Computed values

ScFeC2 (Amm2), +1.6% biaxial strain in the (001) plane, other dimensions held
functional: HSE06 hybrid DFT
density of electronic states g(E) within roughly 0.2 eV on either side of the Fermi level: 0.267 states/eV per atom
spin polarization P close to the Fermi level: -45.00 %
highest spin moment of any atom: 2.146 Bohr magnetons

TaIr (Pm-3m)
functional: AM05
density of electronic states g(E) within roughly 0.2 eV on either side of the Fermi level: 1.296 states/eV per atom
average Fermi velocity: 4.827 10⁵ m/s